DFT results

A neutral missing cesium atom (v_Cs) (3-fold site) in AgCs5Se3 [P31m] (simulation box of 27 atoms) was studied in LDA, where its cell spin magnetic moment equals 1 Bohr magnetons and its largest atomic spin magnetic moment equals 0.116 Bohr magnetons.
Within HSE06, Ga2AlInO6 [R3] (remark: doubtful: it includes the strain energy of another functional's geometry) is found to have an enthalpy of mixing ΔH_mix from the R3 end members InAl3O6 and InGa3O6 of 2.012 meV atom⁻¹.
the Al5PAs3Sb (11-20) surface [R3m] (6.1 Å slab) was studied in PBEsol (remark: doubtful: the gap is so narrow that the bands may be crossed or inverted), where its computed lowest direct bandgap equals 0.033 eV.
Within MACE-MPA-0 (machine-learned potential), Se substituting for N (site 1 of 2) in β-Ge3N4 [P63/m] (1 in 16) is found to have a ΔE_sub of 2.31 eV.
the hexagonal GaP (10-10) surface (10.1 Å slab) was studied in HSE06@PBE, where its E_vac − E_CBM equals 3.52 eV. As measured, GaP (zincblende, F-43m) has an electron affinity of 3.8 eV (298 K).
the Hf3CN2 (100) surface [C2/m] (4.9 Å slab) was studied in r2SCAN (remark: doubtful: it includes the strain energy of another functional's geometry), where its E_surf equals 3.83 J m-2.
Within LDA, the CoRh (10-11) surface [R-3m] (9.0 Å slab) is found to have a mean density of states in a window of roughly ±0.2 eV centred on E_F of 1.545 states/eV per atom, an electron spin polarization in an energy window around E_F of -17.27 % and a largest atomic spin magnetic moment of 1.655 Bohr magnetons.
Within PBEsol, the ScBC (11-20) surface [P63/mmc] (7.3 Å slab) is found to have a mean density of states in a window of roughly ±0.2 eV centred on E_F of 0.438 states/eV per atom.
Within r2SCAN, the ε-TiO (10-11) surface (9.5 Å slab) (remark: doubtful: it includes the strain energy of another functional's geometry) is found to have an E_surf of 1.73 J m-2.
the FeNi (11-20) surface [R-3m] (5.0 Å slab) was studied in PBE, where its E_surf equals 2.22 J m-2.
A 2D sheet of ZnSn3O4 [Amm2] (layer count 1) was studied in PBE+D3, where its cleaving energy equals 0.36 J m-2.
Within PBEsol, the GeSi3 (100) surface [Fmm2] (H-terminated 9.7 Å slab) is found to have an E_vac − E_CBM of 3.72 eV.